Within r2SCAN, Zr₃TaSi₄ in Pm is found to have an electronic density of states near the Fermi level (within about 0.4 eV) of 0.338 states/eV per atom.